nitrided SiO2 on Si(001), Si atom (bonded to 1 N at 1.71 Å, 1 H at 1.81 Å and 2 Si at 2.32 to 2.37 Å; 2.0 Å from the defect's centre; 1.3 Å into the Si from the interface) at a regular Si-Si bond with added F (charge +1; 1.2 Å into the Si from the interface) in a stack
functional: HSE06 hybrid DFT
remark: one small model of the interface
q_Si (IAO, ground state): 0.76 e